Calculated properties

formula & symmetry & theory & V/N [Å^3/atom] \\
\hline
MnPd$_2$F$_6$ & P2$_1$/c, #14 & r²SCAN+U & 14 \\